Computed values

* AlFe$_4$Hf (F$\bar{4}$3m, cubic), neutral missing Hf atom (V$_{\mathrm{Hf}}$), supercell of 24 atoms: DFT-PBEsol mean density of states in a window of roughly ±0.4 eV centred on E$_F$ 0.887 states/eV per atom, spin polarization near the Fermi level -0.60 %, total spin moment per cell 24.39 μB, largest atomic spin magnetic moment 1.667 μB
* Zn$_2$Ca$_3$Si$_4$ (C2/m, monoclinic): PET-OMat-S (machine-learned potential) average volume per atom 21.3 Å³/atom